Simulation summary

Within HSE06, an interstitial Ni atom (Ni_i) in tungstenite (tungsten disulfide) (P63/mmc, no. 194) (remark: further charges may be stable) is found to have a donor level (+/0) above Ev of 0.45 eV and a donor level (+/0) below Ec of 1.14 eV.
Within HSE06, a Mn dopant on a Ta site (Mn_Ta) in LaO9Ta3 (Pnma, no. 62) (4a position with (x, y, z) = (0, 0, 0)) (remark: further charges may be stable) is found to have an acceptor level (0/−) above Ev of 0.19 eV, an acceptor level (0/−) below Ec of 4.10 eV, a double acceptor level (−/2−) above Ev of 2.18 eV, a double acceptor level (−/2−) below Ec of 2.11 eV, a triple acceptor level (2−/3−) above Ev of 3.33 eV and a triple acceptor level (2−/3−) below Ec of 0.96 eV.